Q: What does PBEsol give for the zinc blende mercury telluride(110) surface (thickness t = 9.2 Å)?
A: The electron affinity is 4.25 eV.
In the lab, HgTe (F-43m) shows an electron affinity of 5.5 eV.

Q: What does r2SCANh+D4 give for the (100) surface of alpha-CdSO4 (Pmn21) (9.8 Å film)?
A: The electron affinity is 4.01 eV.

Task: estimate the r²SCAN result for the cubic potassium borohydride(110) surface (#216) (thickness t = 9.4 Å).
Answer: electron affinity 0.74 eV

Q: What does PBEsol give for the GaAl$_2$P$_2$As(010) surface (#44) (thickness t = 11.8 Å)?
A: The electron affinity is 4.34 eV.

Task: estimate the PBE result for the Rb$_3$Bi(0001) surface (#194) (thickness t = 17.4 Å).
Answer: electron affinity 2.16 eV

Task: estimate the r²SCAN result for the Na$_2$PtC$_2$(11$\bar{2}$0) surface (#164) (thickness t = 9.1 Å).
Answer: electron affinity 3.12 eV

Task: estimate the LDA result for a sheet of SnGeS2Se2 (Pm) (2 layers) (remark: doubtful).
Answer: electron affinity 6.01 eV

Task: estimate the WC result for the YScN$_2$(110) surface (#123) (thickness t = 11.8 Å).
Answer: electron affinity 2.98 eV

Task: estimate the HSE06@PBE result for the (11-20) surface of GaAl2P3 (P3m1) (7.7 Å film).
Answer: electron affinity 4.07 eV

Task: estimate the PBEsol result for a neutral vacant S site (VS) (site 1 of 6) in a sheet of arsenic trisulfide (calculated in a cell of 20 atoms).
Answer: electron affinity 3.61 eV

Task: estimate the PBE result for the In$_3$Ga$_2$As$_5$(010) surface (#8) (thickness t = 8.5 Å).
Answer: electron affinity 4.03 eV

Task: estimate the LAK result for a sheet of Sc$_2$SeS$_2$.
Answer: electron affinity 5.00 eV